First-principles data

crystal  symmetry  case  functional  surface energy γ [J m-2]
(110) Ca2AgN surface  #63  10.4 Å thick film  r2SCAN meta-GGA  1.07